When a (11-20)-oriented MgLaPt<sub>2</sub>Al<sub>2</sub> surface [P-3m1] (8.8 Å thin film) is calculated with r²SCAN, the surface energy per unit area is 1.30 J/m2.